{"compound": "ScCoPdZn", "space_group": "F-43m, no. 216", "system": "Au on the Pd site (AuPd), 1 of 8 replaced", "method": "r²SCAN", "N(E) within ~0.4 eV of EF [states/eV per atom]": 0.584, "spin polarization near the Fermi level [%]": -18.85, "total magnetization of the cell [μB]": 5.228, "highest spin magnetic moment among all atomic sites [μB]": 1.373}